TiNb3Ga2 in Cmmm was studied in r²SCAN, where its average DOS within approximately ±0.2 eV of the Fermi level equals 0.699 states/eV per atom.
Within BLYP, the (11-20) facet of Ti2TaNbC3 in R3m (6.2 Å thick) is found to have an average DOS within approximately ±0.2 eV of the Fermi level of 0.663 states/eV per atom.
The (100) facet of Ru4Rh5 in I4/mmm (8.0 Å thick) was studied in r2SCAN+rVV10, where its average DOS within approximately ±0.2 eV of the Fermi level equals 1.211 states/eV per atom.
The (001) facet of NbIr2 in I4_1/amd (12.0 Å thick) was studied in GGA-PBEsol, where its average DOS within approximately ±0.2 eV of the Fermi level equals 0.731 states/eV per atom.
Within HSE, the (100) facet of Cr8N in P4_2/mnm (12.4 Å thick) is found to have an average DOS within approximately ±0.2 eV of the Fermi level of 0.576 states/eV per atom.
Within WC, YAgCuIn in F-43m is found to have an average DOS within approximately ±0.2 eV of the Fermi level of 0.358 states/eV per atom and a Fermi-surface average of v_F of 6.956 10⁵ m/s.
The (11-20) facet of NiAgCu2 in R-3m (3.9 Å thick) was studied in HSE, where its average DOS within approximately ±0.2 eV of the Fermi level equals 0.222 states/eV per atom, its spin polarisation in the vicinity of the Fermi level equals -2.87 % and its maximum local spin moment equals 0.996 μ_B.
The (10-10) facet of V2W in P6_3/mmc (4.2 Å thick) was studied in r2SCAN+SOC, where its average DOS within approximately ±0.2 eV of the Fermi level equals 1.624 states/eV per atom.
Within r2SCAN+SOC, TiTa in Cmmm is found to have an average DOS within approximately ±0.2 eV of the Fermi level of 1.564 states/eV per atom.
The (100) facet of Ta4Nb5 in I4/mmm (19.7 Å thick) was studied in r2SCAN+SOC, where its average DOS within approximately ±0.2 eV of the Fermi level equals 1.038 states/eV per atom.
A two-dimensional crystal of HfSbSe4 in C2/m (2L) was studied in rVV10, where its average DOS within approximately ±0.2 eV of the Fermi level equals 0.435 states/eV per atom.
Within N12, the (001) surface of NdP5 in P21/m (10.4 Å film) (remark: doubtful: the result may owe much to the strain of another method's geometry) is found to have an average DOS within approximately ±0.2 eV of the Fermi level of 0.457 states/eV per atom.
A (100) thin film of La3Ir (approximately 11 Å thick) was studied in HSE, where its average DOS within approximately ±0.2 eV of the Fermi level equals 0.996 states/eV per atom.
The (110) facet of VWGe4 in P4/mmm (9.3 Å thick) was studied in r2SCAN+rVV10, where its average DOS within approximately ±0.2 eV of the Fermi level equals 0.569 states/eV per atom, its spin polarisation in the vicinity of the Fermi level equals 6.69 % and its maximum local spin moment equals 2.369 μ_B.
The (101) facet of HfCuGeSi in P4/nmm (10.3 Å thick) was studied in HSE, where its average DOS within approximately ±0.2 eV of the Fermi level equals 0.259 states/eV per atom.
Within MS-PBEl, the (001) facet of NbSn in Cmcm (4.4 Å thick) is found to have an average DOS within approximately ±0.2 eV of the Fermi level of 0.985 states/eV per atom.
Within HSE, Ca6ZnAl in I4/mmm is found to have an average DOS within approximately ±0.2 eV of the Fermi level of 0.588 states/eV per atom.
The (110) surface of Pd4Cu5 in I4/mmm (22.6 Å film) was studied in GGA-PBEsol, where its average DOS within approximately ±0.2 eV of the Fermi level equals 0.582 states/eV per atom.
Within HSE, orthorhombic PtSi in Pnma is found to have an average DOS within approximately ±0.2 eV of the Fermi level of 0.179 states/eV per atom.
Within r²SCAN, the (100) facet of Ti2PtSi2 in P4/mbm (12.4 Å thick) is found to have an average DOS within approximately ±0.2 eV of the Fermi level of 0.671 states/eV per atom.
Within r2SCAN+D3(BJ)-ATM, the (10-10) surface of Cu5In in P-62m (4.0 Å film) is found to have an average DOS within approximately ±0.2 eV of the Fermi level of 0.354 states/eV per atom.
The (100) facet of MgLaAgSi2 in I-4m2 (8.5 Å thick) was studied in r2SCAN+SOC, where its average DOS within approximately ±0.2 eV of the Fermi level equals 0.554 states/eV per atom.
Within GGA-PBEsol, a (110) film of PdNiCu4 (about 9 Å thick, with Zn for the outermost Cu) (remark: doubtful) is found to have an average DOS within approximately ±0.2 eV of the Fermi level of 0.371 states/eV per atom.
The (11-20) facet of MgSc4AgZn2 in R-3m (7.2 Å thick) was studied in r2SCAN+SOC, where its average DOS within approximately ±0.2 eV of the Fermi level equals 1.088 states/eV per atom.